Simulation summary

We ran transition-state theory on ωB97M-V//r2SCAN+rVV10 on the reaction WF5* + H2 → WHF4* + HF on amorphous HfO2 with 6.7 OH per square nanometre, following O-H* + WF6 → O-WF5* + HF (1.19 nm² slab cell, gas phase at 10 Pa) (remark: not checked against measurements; one patch of a glass that a learned potential made; the precursor's own reaction is doubtful) and found that its log10(net TOF / s⁻¹) at 150 °C, without competing reactions is -17.7, its log10(net TOF / s⁻¹) at 250 °C, without competing reactions is -13.9, its log10(net TOF / s⁻¹) at 350 °C, without competing reactions is -11.3 and its log10(net TOF / s⁻¹) at 450 °C, without competing reactions is -9.5.
When the reaction O-H* + Hf(NEtMe)4 → O-Hf(NEtMe)3* + HNEtMe (Hf(NEtMe)4 = tetrakis(ethylmethylamido)hafnium) on hydroxylated α-cristobalite SiO2(101) (4.9 single silanols/nm²) (1.63 nm² slab cell, gas phase at 10 Pa) is calculated with transition-state theory on optB88-vdW//r2SCAN+rVV10 (remark: r2SCAN+rVV10 missed its lab check on sticking probabilities; an upper limit; no saddle was found), the log10(net TOF / s⁻¹) at 150 °C, without competing reactions is 4.1, the log10(net TOF / s⁻¹) at 250 °C, without competing reactions is 4.1, the log10(net TOF / s⁻¹) at 350 °C, without competing reactions is 4.0 and the log10(net TOF / s⁻¹) at 450 °C, without competing reactions is 4.0.
We ran transition-state theory on optB88-vdW//r2SCAN+rVV10 on the reaction Mo(CO)6 → Mo(CO)5* + CO* at a full inhibitor layer of butanal (bound by butanal → C4H7O* + ½ H2; 5.6 per nm²), less one molecule per cell, on TiN (100), bare (1.78 nm² slab cell, gas phase at 10 Pa) (remark: not checked against measurements; other bonds change too; the inhibitors move aside, over an unknown barrier; the product can fall back, so it assumes a further step that takes 1 s; with estimated vibrations) and found that its log10(net TOF / s⁻¹) at 150 °C, without competing reactions is -21.3, its log10(net TOF / s⁻¹) at 250 °C, without competing reactions is -20.2 and its log10(net TOF / s⁻¹) at 350 °C, without competing reactions is -19.5.